RhCl3 + PH3 → Rh(PH2)Cl2 + HCl protolysis transition state in the gas phase, on the singlet potential energy surface by ωB97X-D3(BJ) => bond-breaking Rh···Cl distance 2.43 Å, Rh–Cl Mayer BO (bond being broken) 0.56, bond-breaking H···P distance 1.75 Å, H–P Mayer BO (bond being broken) 0.41, forming Rh–P bond length 2.21 Å, MBO(Rh···P) for the bond being formed 1.10